{"formula": "Ag2ZnSnTe3S", "sg": "Cm", "xc": "r2SCAN + SOC", "remark": "The undoped crystal's own electrons and holes change the coefficient by 10 μV/K or more up to 10¹⁹ per cm³ at 300 K, up to 10²⁰ at 600 K and up to 10²⁰ at 900 K, and the second set's often at heavier doping and lower temperature too. Those values, of which some even have their sign reversed, hang on the gap, and on giving electrons and holes the same relaxation time. r2SCAN usually makes a gap too narrow. HSE06 gives these bands a gap of 0.39 eV", "ratio of electrical conductivity to relaxation time at 300 K without doping [×10¹⁸ per Ω m s]": 0.44, "ratio of electrical conductivity to relaxation time at 600 K without doping [×10¹⁸ per Ω m s]": 1.8, "ratio of electrical conductivity to relaxation time at 900 K without doping [×10¹⁸ per Ω m s]": 4.4}